gas-phase dissociative ionization e⁻ + ScH(iPr)2 → ScH(iPr)⁺ + iPr + 2 e⁻ / CCSD(T)//ωB97X-D3(BJ) (remark: not checked against measurements) / thermochemical threshold E_th(0 K) 8.50 eV
solid Ta(C5Me5)2H3, molecular crystal, SG P21/c, 8 f.u./primitive cell / r2SCAN-D4//rev-vdW-DF2 (remark: the same calculation in rev-vdW-DF2 missed its lab check on differences between like compounds) / electronic sublimation energy (no vibrational corrections) 103.7 kJ mol⁻¹ / ΔH_sub(298 K) estimated as ΔE_static − 2RT 98.7 kJ mol⁻¹ / dispersion component (D4) of the static energy of sublimation 73.4 kJ mol⁻¹
exchange reaction WH(O)2Cl(g) + AlH3(g) → WH2(O)2(g) + AlH2Cl(g) / CCSD(T)//ωB97X-D3(BJ) (remark: not checked against measurements) / ΔH_rxn at 298 K -10.0 kJ mol⁻¹
cubic O3Y2 (space group No. 206), Si incorporated on the Y sublattice complexed with Ca incorporated on the Y sublattice (Si_Y–Ca_Y), charge state 0, at the Y site coordinated by 6 O at 2.25–2.33 Å / r²SCAN (remark: such values missed their lab check) / initial-state O 1s core-level binding energy shift relative to the pristine crystal for an atom 1.1 Å from the defect center 0.37 eV / initial-state chemical shift of the O 1s binding energy with respect to the defect-free host, averaged over 2 atoms located 2.6 Å from the center of the defect 0.80 eV / initial-state O 1s core-level binding energy shift relative to the pristine crystal for an atom 2.7 Å from the defect center -0.23 eV / initial-state O 1s core-level binding energy shift relative to the pristine crystal for an atom 2.9 Å from the defect center -0.31 eV / initial-state O 1s core-level binding energy shift relative to the pristine crystal for an atom 3.0 Å from the defect center -0.19 eV / initial-state O 1s core-level binding energy shift relative to the pristine crystal for an atom 3.4 Å from the defect center -0.53 eV
4H-SiC (space group P63mc), P on C's site next to a vacancy of C, on the hexagonal site of C and the quasi-cubic site of C, net spin 1 μB at charge +2 and 0 μB at charge +1, in a metastable form at charge +2 / HISS (remark: such values missed their lab check) / ΔE_rel at q = +2, initial geometry q = +1 0.70 eV / Huang–Rhys factor S for relaxation in charge state +2 from the geometry of charge state +1 16 / 1D effective phonon energy ħΩ, charge +2, +2/+1 CCD 40 meV / ΔE_rel at q = +1, initial geometry q = +2 0.67 eV / Huang–Rhys factor S for relaxation in charge state +1 from the geometry of charge state +2 15 / 1D effective phonon energy ħΩ, charge +1, +2/+1 CCD 41 meV
*SiFN(CH3)2 decomposition to *N(CH3)2 + *SiF over the Si-terminated (021) facet of ZrSi2 (lattice constants c < a < b) / r2SCAN+rVV10//rev-vdW-DF2 (remark: not checked against measurements) / ΔE_rxn (species adsorbed separately) -0.72 eV
ferroelectric orthorhombic HfO2, Y incorporated on the Hf sublattice complexed with Y incorporated on the Hf sublattice (Y_Hf–Y_Hf), minimum-energy configuration at every charge state / HSE (remark: not checked against measurements) / relaxation volume in charge state 0 18.3 Å³ / slope of the defect formation energy versus biaxial strain in the (001) plane (tensile positive) for charge state 0 -319 meV/% / strain derivative of the defect formation energy under uniaxial tension along [100], charge state 0 -59 meV/%
otherwise hydrogen-covered, 2×1-reconstructed (001) surface of silicon, reaction Br* + H* → HBr(g) (recombinative desorption) at facing atoms of two dimer rows (Si-Br and Ge-H), simulation cell of area 2.36 nm² / r2SCAN+rVV10 (remark: this method missed its lab check on barriers; no saddle was found) / energy barrier 2.98 eV
Co(CO)3(NO) adsorbed on the clean m-ZrO2(-111) surface, molecular adsorbate, areal density 0.75 nm⁻² / ωB97M-V//r2SCAN+rVV10 (remark: not checked against measurements) / adsorption energy (negative if bound) -1.43 eV
alpha-Al2O3 (space group No. 167), Au incorporated on the Al sublattice (Au_Al), μ_tot(q = -1) = 1 μB, μ_tot(q = -2) = 0 μB / HSE (remark: such barriers missed their lab check, and real ones can be far lower) / classical barrier to electron trapping by the defect in charge state -1, from configuration-coordinate curves 0.88 eV / activation barrier for capture of an electron at charge -1, Marcus model 0.85 eV / E_b (Marcus), hole capture, q = -2 0.93 eV
CoGe2Y (space group No. 63) / r2SCAN with spin–orbit coupling (remark: not checked against measurements) / aa component of the squared intraband plasma frequency, (ħω_p,aa)² 24.6 eV² / (ħω_p,b)² 7.62 eV² / c-axis Drude plasma energy squared 31.7 eV²
reaction Ru(C6H6)(chd)* → Ru(chd)* + C6H6* on Al-terminated RuAl(100) precovered with 14.9 Al per nm², 1.61 nm² cell, chd: 1,3-cyclohexadiene / optB88-vdW//rev-vdW-DF2 (remark: the same calculation in rev-vdW-DF2 missed its lab check on clean surfaces' barriers; the barrier may be too high, as the path starts above the reactants' lowest state; the layer is metastable; DFT didn't follow the whole path; the clean surface's value is doubtful) / E_TS(covered) − E_TS(clean), both relative to the gas phase -0.17 eV
2H-CdS (P6₃mc) doped with Al at 6.25% of the Cd sites (1.2×10²¹ Al per cm³), periodic impurity array (q = 0), undoped r2SCAN+rVV10 latt. params., w/o SOC / TASK on r2SCAN geometries (remark: not checked against measurements) / Fermi energy above the conduction band edge for jellium doping of the pure host to the same electron density 1.227 eV
amorphous SiO2 structure of typical density obtained via bond-switching moves, reaction Si-O + HCl → Si-Cl + H-O of one molecule with one Si-O bond, attack at the Si of one SiO4 unit, 1.61 Å bond taken as typical, leaving O shared by 2 Si with a bridging angle of 146° / PBE0-D3(BJ) on r2SCAN+rVV10 geometries (remark: the glass is a bond-switching model) / calculated E_g(Γ) before the molecule arrives 8.31 eV / calculated Γ-point band gap of the supercell in the pre-reaction complex 7.59 eV
ordered Hf0.5Zr0.5O2 (space group No. 7), Ta incorporated on the Hf sublattice complexed with N incorporated on the O sublattice (Ta_Hf–N_O), polar orthorhombic phase, Hf and Zr in alternate (001) planes, charge -2, on the O site with 2 Hf at 2.13 to 2.25 Å and 2 Zr at 2.13 to 2.26 Å, atom: O with 1 Hf at 2.04 Å, 1 Ta at 2.12 Å, 2 Zr at 2.16 to 2.62 Å, 2 O at 2.49 to 2.56 Å and 1 N at 2.63 Å, 2.1 Å from the defect / HSE06 ΔSCF on r2SCAN geometries (remark: such values missed their lab check) / O 1s core-level shift relative to the same site in the perfect crystal -0.21 eV / O 1s core-level binding energy shift relative to the average over O sites in the perfect crystal -0.45 eV
Si(NH2)(OH)2-OSiH3 + H2F3⁻ reaction in water (Si–O cleavage, silicon oxynitride cluster model), microsolvated by 3 extra waters, 1 mol/L etchant, associative route / PBE0-D3(BJ)/SMD//B3LYP-D4 (remark: this method missed its lab check; the change with temperature is unreliable; probably overstates the barrier, as another protonated group would leave first) / log10(k_Eyring/s⁻¹) per bond at 80 °C with 1 mol/L etchant 6.0
Si3N4 on polar Al0.25Ga0.75N surfaces, Si atom (bonded to 4 N at 1.74 to 1.91 Å; 4.1 Å from the defect's centre; 2.2 Å into the amorphous Si3N4 from the interface at the metal face (0001) of Al0.25Ga0.75N) at a Ga dangling bond (backed by three N) (charge +1; 1.1 Å into the Al0.25Ga0.75N from the interface at the metal face (0001) of Al0.25Ga0.75N) in a stack / HSE06 ΔSCF (remark: atoms' shifts narrowly missed their lab check; one small model of the interface; the frozen core made Si's shifts 12% too large in test molecules) / ΔBE (Si 2p, same atom, with defect minus without) 0.33 eV
amorphous InGaZnO4 generated with a cooling rate of 3 K/ps, O atom (neighbours Ga at 1.84 Å (which has 3 O), Ga at 1.85 Å (5 O), In at 2.24 Å (6 O); 3.25 Å from the defect) at an O vacancy holding one H (charge -1; as H on metal; the missing O was bonded to 2 Ga and 2 Zn; nearest metals Ga at 1.6 Å, Zn at 1.7 Å, Zn at 2.0 Å, Ga at 2.5 Å and Zn at 3.4 Å) / r²SCAN (remark: such values missed their lab check; a learned potential made the glass; it may ionize in a larger cell; metals trap two of the electrons, and in HSE06 such forms are almost never as stable as charge +1) / ¹⁷O quadrupolar coupling constant C_Q 4.35 MHz / asymmetry η_Q of the quadrupole coupling tensor 0.65
Ti3AlC(001)/m-HfO2(001)/Ti3AlC(001) stack, O atom (bonded to 3 Hf at 2.01 to 2.12 Å; 2.6 Å from the defect's centre; 3.5 Å into the monoclinic HfO2(001) from the electrode's outer plane) at interstitial O (1.9 Å into the monoclinic HfO2(001) from the electrode's outer plane) in a stack / r2SCAN ΔSCF (remark: atoms' shifts narrowly missed their lab check; one small model of the interface; the stack's own moments are left out; the oxide's binding energies are probably too high) / Fermi-level-referenced O 1s binding energy (calibrated with one measured line) 531.27 eV
one He atom on free-standing monolayer 1H-MoS2 with a vacancy of one Mo and all its six S neighbours / RPBE-D3(0) on r2SCAN+rVV10 geometries (remark: r2SCAN+rVV10 missed its lab check on the few such cases measured; the empty opening is metastable; partly strain, at r2SCAN+rVV10's lattice constant) / energy at the translocation transition state relative to the isolated gas species and membrane 0.39 eV / diffusion barrier through the sheet, starting from the physisorption site 0.43 eV
bilayer of GaSe-type Ga2SSe (Se-Ga-Ga-S from the bottom) on HfS2 in AbC BccB stacking, stacking notation starts at the bottom, capitals mark anions, common in-plane lattice imposed on the layers / r2SCAN+rVV10 (remark: not checked against measurements) / calculated band gap E_g 1.04 eV
TiN (space group Fm-3m), (335) surface, unreconstructed, vicinal to Ti-ended (111), lowest-energy edge termination in PBEsol at midway chemical potentials, whose least coordinated atom is N with 3 neighbours, with 1.3 more N atoms per period than the crystal and its terraces would have / r2SCAN+rVV10 on rescaled PBEsol geometries (remark: not checked against measurements; a single point with large forces left, so relaxing it would change the energy; run without spin, though a magnetic state lies lower) / E_surf (chemical potentials midway between the pure elements' limits) 3.64 J/m^2
zinc-blende InP, P-on-In antisite defect complexed with O incorporated on the P sublattice (P_In–O_P), charge +3, atom: P with 1 O at 1.52 Å and 3 P at 2.25 Å, part of the defect / r2SCAN ΔSCF (remark: such values missed their lab check, which had only other elements; one k-point can split like atoms by about 0.3 eV) / P 2p core-level binding energy shift from the defect-free crystal 4.20 eV / P 2p initial-state CLS vs. defect-free bulk 3.64 eV / final-state relaxation contribution to the P 2p BE shift from the perfect-lattice value 0.56 eV
CH3 adsorbed at 19.0 Ti nm⁻² precoverage on the Al-terminated γ-TiAl(110) surface, A = 1.37 nm² / rev-vdW-DF2 (remark: the surface itself rearranges; the layer rearranges into a lower form than its reference) / shortest C–Ti bond length between adsorbate and surface 2.32 Å / max. C-H bond length (adsorbate) 1.12 Å
lanthanum substituted on the hafnium site at the 180° domain wall on (010) in ferroelectric Pca2_1 Hf0.5Zr0.5O2, tetragonal pattern maintained, polar layers aligned, layer-by-layer cation ordering along c, -2% biaxial strain orthogonal to the polar axis, defect charge q = -1, located at (0, 0, 0) of the non-polar parent cell, one defect per 53 Å² of wall / PBEsol on r2SCAN+rVV10 geometries (remark: not checked against measurements; uncorrected for its images' field, which can attract the wall) / absolute value of the defect energy difference between the two domains 0.005 eV
Si(100)-(2×1), with one OH and one H on each dimer, and every OH on the same side of the row, surface O atom (bonded to H and Si, and to B of the adsorbate; donating an H bond to O; level with the adsorbate-free surface's top heavy atom) beside intact adsorbed BMe3, coverage 0.85 per nm² / r2SCAN+rVV10 (remark: the surface is metastable, as it has a lower form) / bond length d(O-H) 0.97 Å / bond length d(O-Si) 1.71 Å / O(surface)-B(adsorbate) bond distance 1.76 Å / H···O distance as donor D in D–H···O 2.11 Å
a free-standing (-111) film of 6 cation layers cut from monoclinic (P21/c) ZrO2, with 2 H2O taken up on each face, doped with 1 Ge for Zr per 44 Å² cell, dopants in the middle layers / r2SCAN on r2SCAN+rVV10 geometries (remark: not checked against measurements) / Ge solution energy with rutile GeO2 as reactant and monoclinic ZrO2 as product 1.101 eV per Ge
OZn (space group No. 186), V_O at the c-type threading screw dislocation, b = [0001], u = [0001], lowest-energy core of those found, linear defect density 1/(10.4 Å) / r²SCAN / distance of the lowest-energy site from the dislocation core centre, charge state +2 1.0 Å / excess Voronoi volume of its most stable site in the clean dislocation core, for charge state +2 -3.3 %
am-Ga2O3, H atom (of a hydroxyl; nearest O at 1.009 and 1.62 Å; its O has Ga at 1.86 Å (which has 4 O), Ga at 1.95 Å (5 O)) at interstitial H (charge +1; as a hydroxyl; nearest metals Ga at 2.4 Å, Ga at 2.4 Å, Ga at 2.6 Å, Ga at 2.7 Å and Ga at 3.4 Å) / LAK on r2SCAN geometries (remark: such values missed their lab check, which had only other elements; a learned potential made the glass) / electric quadrupole coupling constant C_Q of the ²H nucleus 0.171 MHz / asymmetry η_Q of the quadrupole coupling tensor 0.08
HCOOH* → CHOH* + O* on Cp-precovered Rh(111) (1.9 Cp/nm²), A = 1.57 nm² / rev-vdW-DF2 (remark: this method missed its lab check on clean surfaces' barriers; any barrier to entering the layer is left out) / transition-state level on the energy profile, with the gas-phase reactant as zero 0.23 eV
the reaction Ni(CH2CHCH2)(Cp)* → Ni(CH2CHCH)(Cp)* + H* on Al/Ni-terminated NiAl(110) precovered with 22.4 Ni per nm², 0.94 nm² cell / rev-vdW-DF2 (remark: this method missed its lab check on clean surfaces' barriers; the surface itself rearranges; the program warned about an electronic state; an adsorbate's ring lies on the surface, and has nearly left its metal; an adsorbed state may be short-lived; the layer rearranges into a higher form than its reference, and a lower one may exist; only an estimate, as no saddle converged) / forward activation barrier from the adsorbed reactant 0.55 eV
cyclo[CH2CH2CH2CH2CH]* → cyclo[CH2CH2CH2CHCH]* + H* on the Al-terminated D0_23-ZrAl3(110) surface / optB88-vdW//rev-vdW-DF2 (remark: not checked against measurements) / ΔE_rxn (species adsorbed separately) 0.00 eV